Simulation summary

Crystal	Symmetry	System	Method	Remark	Isotropic ²⁷Al hyperfine coupling a [MHz]	Axial ²⁷Al hyperfine coupling b (A∥ = a + 2b) [MHz]
wurtzite AlN	P63mc	(Ti_Al–S_N) defect complex, charge 0, spin 1, about C3v symmetry, nucleus: Al with 3 N at 1.85 to 1.87 Å and 1 S at 2.20 Å, 3.76 Å from the atom with the most spin, mean of 3 alike	r²SCAN on HSE06 geometries	the isotropic part lacks core polarization	13.7	1.19